First-principles data

Compound; Symmetry; System; Method; Remark; Ionization potential (IP) [eV]
Pb4SnSeTe4; I4mm; (110) surface, 6.4 Å film; PBEsol; -; 4.2
Cs1 Li1 Mg1 S2(100); #119; 8.3 Å film; HSEsol; -; 5.7
UO3; P212121; (100) surface, 5.2 Å film; N12; -; 7.7
O2 V1(100); #2; 9.2 Å film; HSEsol; doubtful: this k-mesh is coarse for a metal; 7.7
Cd5 O1 S4(100); #119; 6.1 Å film; PBEsol; doubtful: the cells may differ in a second way, such as a distortion that only some of them made, so their differences needn't come from the stated change; 5.6
CsMnInCl6; P312; (11-20) surface, 6.5 Å film; HSE06; -; 7.7
PbClI; P3m1; sheet, 1 layer; MS0; doubtful; 6.9
I1 La1 Tl1; -; scandium substituting for lanthanum in a sheet, 1 in 8; r²SCAN; -; 4.1
H1 I1 O1 Pb1; #12; ultrathin sheet, 2 layers; rVV10; -; 5.9
CaMg2AsSb; P3m1; (11-20) surface, 11.2 Å film; r2SCAN+rVV10; -; 4.6
RbMnO4; Pnma; (001) surface, 3.8 Å film; optPBE-vdW; -; 7.5
Au1 Ba1 Sb1 Te3(010); #11; 8.9 Å film; HSE06; -; 4.7
Cd1 Hg4 S1 Se4(010); #44; 4.3 Å film; r²SCAN; -; 5.6
AgBO2; I-42d; (110) surface, 11.5 Å film; LDA; -; 6.1
K2 O4 U1(001); #139; 13.2 Å film; HSEsol; -; 4.8
Cu2 Mo1 Se4; #121; ultrathin sheet, 4 layers; optB86b-vdW; -; 5.4
Ag3 P1 Se4(100); #31; 3.9 Å film; HLE17; -; 6.5
Cu1 S3 Sc1 Sn1(110); #36; 7.2 Å film; PBEsol; -; 5.2
K2PtCl6-type Rb2HfCl6(111); -; 11.7 Å film; PBEsol; -; 6.9
Cd1 Mg1 Te3 Zn1(010); #44; 4.5 Å film; HISS; -; 6.3
Bi2 Ga1 Sb3 Te9; #8; ultrathin sheet, 1 layer; PBEsol+D3; doubtful; 4.9
Ga2Al3P5; R3m; (11-20) surface, 7.7 Å film; PBEsol; -; 5.6
BiGaO3; Pnma; (001) surface, 10.8 Å film; PBEsol; doubtful: the cells may differ in a second way, such as a distortion that only some of them made, so their differences needn't come from the stated change; 4.9
CrPO5; P4/n; sheet, 2 layers; LDA; -; 7.0